Simulation summary

r2SCAN meta-GGA gives Sr2LaNbO6 (space group P4/mmm) an E_form of -2.98 eV atom⁻¹.
PBEsol+D3(BJ) gives Mg3CdZn2O6 (space group Cm) an electron band mass of 0.24 m₀.
DFT (PBE) predicts that Li2TaVO6 (space group R3) has a mean atomic volume of 10.8 Å³/atom.
rVV10 gives Mo4SSe7 (space group Pm) (remark: doubtful) an electron band mass of 0.63 m₀.